Calculated properties

The hydrogen–yttrium complex (H_i–Y_La) in hexagonal La2O3 (charge 0, spin 1/2, about Cs symmetry) was studied in r2SCAN on HSE06 geometries (remark: this charge is never the stable one), where its net spin on all the H atoms equals 0.61 electrons, its net spin on all the La atoms equals 0.00 electrons, its net spin on all the O atoms equals 0.38 electrons and its net spin on all the Y atoms equals 0.00 electrons. The hydrogen–yttrium complex (H_i–Y_Hf) in zircon-type HfSiO4 (charge -1, spin 1/2, about C1 symmetry) was studied in DD-PBE0 on HSE06 geometries (remark: this charge is never the stable one), where its net spin on all the H atoms equals 0.60 electrons, its net spin on all the Hf atoms equals 0.02 electrons, its net spin on all the O atoms equals 0.38 electrons, its net spin on all the Si atoms equals 0.00 electrons and its net spin on all the Y atoms equals 0.00 electrons. Within HSE06, the hydrogen–yttrium complex (H_i–Y_Zr) in monoclinic ZrO2 in P2_1/c, no. 14 (charge +1, spin 1/2, about C1 symmetry) (remark: a lower, rearranged state exists) is found to have a net spin on all the H atoms of 0.00 electrons, a net spin on all the O atoms of 1.04 electrons, a net spin on all the Y atoms of 0.01 electrons and a net spin on all the Zr atoms of -0.04 electrons. The hydrogen–yttrium complex (H_i–Y_Hf) in monoclinic HfO2 in P2_1/c, no. 14 (charge +1, spin 1/2, about C1 symmetry) was studied in HSE06, where its net spin on all the H atoms equals 0.00 electrons, its net spin on all the Hf atoms equals -0.03 electrons, its net spin on all the O atoms equals 1.04 electrons and its net spin on all the Y atoms equals 0.00 electrons. The hydrogen–lanthanum complex (H_i–La_Zr) in zircon (ZrSiO4) (charge +1, spin 1/2, about C1 symmetry) was studied in HSE06 (remark: this charge is never the stable one), where its net spin on all the H atoms equals 0.00 electrons, its net spin on all the La atoms equals 0.01 electrons, its net spin on all the O atoms equals 1.03 electrons, its net spin on all the Si atoms equals -0.01 electrons and its net spin on all the Zr atoms equals -0.02 electrons. The hydrogen–yttrium complex (H_i–Y_Hf) in ZrHfO4 in Pc, no. 7 (polar orthorhombic phase, Hf and Zr in alternate (001) planes, charge -1, spin 1/2, about C1 symmetry) was studied in r2SCAN on HSE06 geometries (remark: this charge is never the stable one), where its net spin on all the H atoms equals 0.23 electrons, its net spin on all the Hf atoms equals 0.06 electrons, its net spin on all the O atoms equals 0.27 electrons, its net spin on all the Y atoms equals 0.02 electrons and its net spin on all the Zr atoms equals 0.42 electrons.